Calculated properties

Calculations on an O atom (bonded to 3 In and 1 Ga; 3.96 Å from the defect) at interstitial H (charge -1; as H on metal; nearest metals Zn at 1.6 Å, Zn at 1.9 Å, In at 2.5 Å, Zn at 2.7 Å and In at 2.8 Å) in a-InGaZnO4 obtained at a quenching rate of 3 K ps⁻¹ with r2SCAN (remark: not checked against measurements; a learned potential made the glass; usually not the lowest form at this charge; includes a lasting rearrangement of the glass; without the cell's charged background, about 0.2 eV higher per unit of positive charge; with the core hole its sign may differ) yield an initial-state O 1s binding-energy shift (relative to its element's mean in the defect-free film) of 0.38 eV and an initial-state O 1s binding-energy shift (relative to the same atom without the defect) of -0.17 eV.
Calculations on an O atom (bonded to 3 In and 1 Zn; 2.37 Å from the defect) at interstitial H (charge +1; as a hydroxyl; nearest metals In at 2.6 Å, In at 2.6 Å, In at 2.7 Å, In at 3.1 Å and In at 3.3 Å) in a-In–Ga–Zn–O with cation ratio In:Ga:Zn = 3:1:2 with r2SCAN (remark: not checked against measurements; a learned potential made the glass; without the cell's charged background, about 0.2 eV higher per unit of positive charge; with the core hole its sign may differ) yield an initial-state O 1s binding-energy shift (relative to its element's mean in the defect-free film) of 0.36 eV and an initial-state O 1s binding-energy shift (relative to the same atom without the defect) of 0.08 eV.
With r2SCAN, we obtain for an O atom (bonded to 4 In; 3.86 Å from the defect) at an O vacancy (charge +2; the missing O was bonded to 3 In; nearest metals In at 2.2 Å, In at 2.2 Å, In at 2.7 Å, In at 3.4 Å and In at 3.6 Å) in amorphous In-Ga-Zn oxide (In:Ga:Zn = 3:1:1) (remark: not checked against measurements; a learned potential made the glass; includes a lasting rearrangement of the glass; without the cell's charged background, about 0.2 eV higher per unit of positive charge; with the core hole its sign may differ) an initial-state O 1s binding-energy shift (relative to its element's mean in the defect-free film) of 0.21 eV and an initial-state O 1s binding-energy shift (relative to the same atom without the defect) of 0.18 eV.
With r2SCAN, we obtain for an O atom (bonded to 1 In and 2 Ga; 2.72 Å from the defect) at an O vacancy (charge 0; the missing O was bonded to 2 In and 1 Ga; nearest metals In at 1.6 Å, In at 1.8 Å, In at 2.7 Å, Ga at 2.8 Å and Ga at 3.4 Å) in a-In–Ga–Zn–O with cation ratio In:Ga:Zn = 2:1:1 (remark: not checked against measurements; a learned potential made the glass; with the core hole its sign may differ) an initial-state O 1s binding-energy shift (relative to its element's mean in the defect-free film) of -0.20 eV and an initial-state O 1s binding-energy shift (relative to the same atom without the defect) of 0.18 eV.
Calculations on an O atom (bonded to 3 In and 1 Zn; 3.24 Å from the defect) at an O vacancy holding one H (charge +1; as H on metal; the missing O was bonded to 3 In and 1 Zn; nearest metals Zn at 1.8 Å, In at 2.2 Å, In at 2.3 Å, In at 2.5 Å and In at 3.6 Å) in a-In–Ga–Zn–O with cation ratio In:Ga:Zn = 5:1:3 with r2SCAN (remark: not checked against measurements; a learned potential made the glass; without the cell's charged background, about 0.2 eV higher per unit of positive charge; with the core hole its sign may differ) yield an initial-state O 1s binding-energy shift (relative to its element's mean in the defect-free film) of 0.03 eV and an initial-state O 1s binding-energy shift (relative to the same atom without the defect) of 0.06 eV.
Calculations on an O atom (bonded to 3 Ga; 3.35 Å from the defect) at an O vacancy (charge 0; the missing O was bonded to 2 Ga and 1 Zn; nearest metals Ga at 1.5 Å, Ga at 1.6 Å, Zn at 2.1 Å, Zn at 3.4 Å and Ga at 3.5 Å) in a-In–Ga–Zn–O with cation ratio In:Ga:Zn = 1:2:1 with r2SCAN (remark: not checked against measurements; a learned potential made the glass; with the core hole its sign may differ) yield an initial-state O 1s binding-energy shift (relative to its element's mean in the defect-free film) of 0.23 eV and an initial-state O 1s binding-energy shift (relative to the same atom without the defect) of 0.00 eV.
Calculations on an O atom (bonded to 1 In and 3 Zn; 2.74 Å from the defect) at interstitial H (charge +1; as a hydroxyl; nearest metals Zn at 2.5 Å, Zn at 2.5 Å, Zn at 2.6 Å, Zn at 2.6 Å and Zn at 2.6 Å) in amorphous In-Zn-O with In:Zn = 1:3 with r2SCAN (remark: not checked against measurements; a learned potential made the glass; includes a lasting rearrangement of the glass; without the cell's charged background, about 0.2 eV higher per unit of positive charge; with the core hole its sign may differ) yield an initial-state O 1s binding-energy shift (relative to its element's mean in the defect-free film) of 0.15 eV and an initial-state O 1s binding-energy shift (relative to the same atom without the defect) of 0.19 eV.
With r2SCAN, we obtain for an O atom (bonded to 2 In and 2 Zn; 2.88 Å from the defect) at interstitial H (charge -1; as a hydroxyl; nearest metals Zn at 2.5 Å, In at 2.7 Å, Zn at 2.7 Å, In at 3.0 Å and Ga at 3.1 Å) in amorphous In-Ga-Zn oxide (In:Ga:Zn = 2:2:1) (remark: not checked against measurements; a learned potential made the glass; metals trap two of the electrons, and in HSE06 such forms are almost never as stable as charge +1; without the cell's charged background, about 0.2 eV higher per unit of positive charge; with the core hole its sign may differ) an initial-state O 1s binding-energy shift (relative to its element's mean in the defect-free film) of -0.09 eV and an initial-state O 1s binding-energy shift (relative to the same atom without the defect) of 0.04 eV.
With r2SCAN, we obtain for an O atom (bonded to 1 In, 2 Ga and 1 Zn; 3.22 Å from the defect) at an O vacancy (charge 0; the missing O was bonded to 3 In and 1 Ga; nearest metals Ga at 1.7 Å, In at 2.2 Å, In at 2.5 Å, In at 2.6 Å and Zn at 3.1 Å) in a-In–Ga–Zn–O with cation ratio In:Ga:Zn = 1:3:2 (remark: not checked against measurements; a learned potential made the glass; with the core hole its sign may differ) an initial-state O 1s binding-energy shift (relative to its element's mean in the defect-free film) of 0.37 eV and an initial-state O 1s binding-energy shift (relative to the same atom without the defect) of 0.30 eV.
Calculations on an O atom (bonded to 1 In and 2 Ga; 2.81 Å from the defect) at an O vacancy (charge 0; the missing O was bonded to 3 In; nearest metals In at 1.8 Å, In at 2.0 Å, In at 2.0 Å, Ga at 3.2 Å and In at 3.6 Å) in amorphous In-Ga-O with In:Ga = 1:1 with r2SCAN (remark: not checked against measurements; a learned potential made the glass; with the core hole its sign may differ) yield an initial-state O 1s binding-energy shift (relative to its element's mean in the defect-free film) of 0.62 eV and an initial-state O 1s binding-energy shift (relative to the same atom without the defect) of 0.28 eV.
With r2SCAN, we obtain for an O atom (bonded to 1 In and 3 Zn; 3.77 Å from the defect) at interstitial H (charge -1; as a hydroxyl; nearest metals Zn at 2.5 Å, Zn at 2.6 Å, In at 2.7 Å, In at 2.9 Å and Zn at 2.9 Å) in a-In–Ga–Zn–O with cation ratio In:Ga:Zn = 2:1:3 (remark: not checked against measurements; a learned potential made the glass; it may ionize in a larger cell; metals trap two of the electrons, and in HSE06 such forms are almost never as stable as charge +1; without the cell's charged background, about 0.2 eV higher per unit of positive charge; with the core hole its sign may differ) an initial-state O 1s binding-energy shift (relative to its element's mean in the defect-free film) of -0.33 eV and an initial-state O 1s binding-energy shift (relative to the same atom without the defect) of -0.20 eV.
Calculations on an O atom (bonded to 3 In and 1 Zn; to 4 In without the defect; 2.44 Å from the defect) at an O vacancy holding two H (charge 0; as two H on metals; the missing O was bonded to 4 In; nearest metals In at 2.1 Å, In at 2.1 Å, In at 2.3 Å, In at 2.5 Å and In at 3.5 Å) in amorphous In-Zn-O with In:Zn = 1:1 with r2SCAN (remark: not checked against measurements; a learned potential made the glass; includes a lasting rearrangement of the glass; with the core hole its sign may differ) yield an initial-state O 1s binding-energy shift (relative to its element's mean in the defect-free film) of -0.03 eV and an initial-state O 1s binding-energy shift (relative to the same atom without the defect) of 0.09 eV.
Calculations on an O atom (bonded to 3 In and 1 Ga; 2.72 Å from the defect) at interstitial H (charge -1; as H on metal; nearest metals In at 1.7 Å, Ga at 2.3 Å, In at 3.0 Å, Ga at 3.2 Å and Ga at 3.2 Å) in amorphous In-Ga-O with In:Ga = 3:1 with r2SCAN (remark: not checked against measurements; a learned potential made the glass; the structure isn't a minimum in HSE06; usually not the lowest form at this charge; includes a lasting rearrangement of the glass; without the cell's charged background, about 0.2 eV higher per unit of positive charge; with the core hole its sign may differ) yield an initial-state O 1s binding-energy shift (relative to its element's mean in the defect-free film) of 0.41 eV and an initial-state O 1s binding-energy shift (relative to the same atom without the defect) of 0.05 eV.
Calculations on an O atom (bonded to 4 In; 2.90 Å from the defect) at an O vacancy holding two H (charge +2; as one H on metal and a hydroxyl; the missing O was bonded to 3 In and 1 Zn; nearest metals Zn at 1.9 Å, In at 2.1 Å, In at 2.2 Å, In at 2.4 Å and In at 3.6 Å) in a-In–Ga–Zn–O with cation ratio In:Ga:Zn = 4:1:1 with r2SCAN (remark: not checked against measurements; a learned potential made the glass; without the cell's charged background, about 0.2 eV higher per unit of positive charge; with the core hole its sign may differ) yield an initial-state O 1s binding-energy shift (relative to its element's mean in the defect-free film) of 0.50 eV and an initial-state O 1s binding-energy shift (relative to the same atom without the defect) of 0.14 eV.
With r2SCAN, we obtain for an O atom (bonded to 2 In and 2 Zn; 2.89 Å from the defect) at interstitial H (charge -1; as a hydroxyl; nearest metals Zn at 2.3 Å, Zn at 2.5 Å, Zn at 2.6 Å, In at 2.9 Å and Zn at 2.9 Å) in a-In–Ga–Zn–O with cation ratio In:Ga:Zn = 1:1:2 (remark: not checked against measurements; a learned potential made the glass; it may ionize in a larger cell; metals trap two of the electrons, and in HSE06 such forms are almost never as stable as charge +1; includes a lasting rearrangement of the glass; without the cell's charged background, about 0.2 eV higher per unit of positive charge; with the core hole its sign may differ) an initial-state O 1s binding-energy shift (relative to its element's mean in the defect-free film) of -0.06 eV and an initial-state O 1s binding-energy shift (relative to the same atom without the defect) of 0.10 eV.
With r2SCAN, we obtain for an O atom (bonded to 2 In and 1 Zn; 3.73 Å from the defect) at interstitial H (charge -1; as a hydroxyl; nearest metals In at 2.5 Å, In at 2.6 Å, Zn at 2.6 Å, Zn at 2.7 Å and In at 2.9 Å) in a-In–Ga–Zn–O with cation ratio In:Ga:Zn = 5:1:6 (remark: not checked against measurements; a learned potential made the glass; it may ionize in a larger cell; metals trap two of the electrons, and in HSE06 such forms are almost never as stable as charge +1; includes a lasting rearrangement of the glass; without the cell's charged background, about 0.2 eV higher per unit of positive charge; with the core hole its sign may differ) an initial-state O 1s binding-energy shift (relative to its element's mean in the defect-free film) of -0.28 eV and an initial-state O 1s binding-energy shift (relative to the same atom without the defect) of -0.09 eV.
With r2SCAN, we obtain for an O atom (neighbours Ga at 1.82 Å (which has 4 O), Zn at 1.98 Å (4 O), Zn at 1.99 Å (4 O); 2.93 Å from the defect) at an O vacancy holding one H (charge -1; as H on metal; the missing O was bonded to 1 In, 1 Ga and 2 Zn; nearest metals Zn at 1.6 Å, In at 1.6 Å, Zn at 2.1 Å, Zn at 2.4 Å and Ga at 2.9 Å) in a-In–Ga–Zn–O with cation ratio In:Ga:Zn = 1:1:4 (remark: not checked against measurements; a learned potential made the glass; it may ionize in a larger cell; metals trap two of the electrons, and in HSE06 such forms are almost never as stable as charge +1; without the cell's charged background, about 0.2 eV higher per unit of positive charge; with the core hole its sign may differ) an initial-state O 1s binding-energy shift (relative to its element's mean in the defect-free film) of 0.07 eV and an initial-state O 1s binding-energy shift (relative to the same atom without the defect) of -0.69 eV.
Calculations on an O atom (bonded to 1 In, 1 Ga and 2 Zn; 3.33 Å from the defect) at an O vacancy holding two H (charge 0; as two H on metals; the missing O was bonded to 3 Ga; nearest metals Ga at 1.8 Å, Ga at 2.0 Å, Ga at 2.4 Å, Ga at 2.8 Å and Zn at 3.2 Å) in a-In–Ga–Zn–O with cation ratio In:Ga:Zn = 1:4:1 with r2SCAN (remark: not checked against measurements; a learned potential made the glass; with the core hole its sign may differ) yield an initial-state O 1s binding-energy shift (relative to its element's mean in the defect-free film) of 0.65 eV and an initial-state O 1s binding-energy shift (relative to the same atom without the defect) of 0.03 eV.
With r2SCAN, we obtain for an O atom (bonded to 1 In and 3 Zn; 3.56 Å from the defect) at interstitial H (charge +1; as a hydroxyl; nearest metals Zn at 2.4 Å, Zn at 2.6 Å, Zn at 2.6 Å, In at 2.7 Å and Zn at 2.8 Å) in amorphous In-Zn oxide (In:Zn = 1:2) (remark: not checked against measurements; a learned potential made the glass; without the cell's charged background, about 0.2 eV higher per unit of positive charge; with the core hole its sign may differ) an initial-state O 1s binding-energy shift (relative to its element's mean in the defect-free film) of 0.12 eV and an initial-state O 1s binding-energy shift (relative to the same atom without the defect) of 0.27 eV.
With r2SCAN, we obtain for an O atom (bonded to 3 Ga; 2.56 Å from the defect) at an O vacancy holding two H (charge +2; as one H on metal and a hydroxyl; the missing O was bonded to 3 Ga; nearest metals Ga at 1.8 Å, Ga at 1.9 Å, Ga at 2.4 Å, Ga at 3.1 Å and Ga at 3.5 Å) in Ga2O3 in the amorphous phase (remark: not checked against measurements; a learned potential made the glass; without the cell's charged background, about 0.2 eV higher per unit of positive charge; with the core hole its sign may differ) an initial-state O 1s binding-energy shift (relative to its element's mean in the defect-free film) of 0.34 eV and an initial-state O 1s binding-energy shift (relative to the same atom without the defect) of 0.63 eV.
Calculations on an O atom (neighbours Ga at 1.79 Å (which has 4 O), Ga at 1.79 Å (4 O), Zn at 2.39 Å (5 O); 2.58 Å from the defect) at an O vacancy holding one H (charge +1; as H on metal; the missing O was bonded to 1 Ga and 3 Zn; nearest metals Zn at 1.8 Å, Zn at 1.9 Å, Zn at 2.3 Å, Ga at 2.8 Å and Zn at 3.3 Å) in a-In–Ga–Zn–O with cation ratio In:Ga:Zn = 1:3:6 with r2SCAN (remark: not checked against measurements; a learned potential made the glass; without the cell's charged background, about 0.2 eV higher per unit of positive charge; with the core hole its sign may differ) yield an initial-state O 1s binding-energy shift (relative to its element's mean in the defect-free film) of 0.20 eV and an initial-state O 1s binding-energy shift (relative to the same atom without the defect) of 0.38 eV.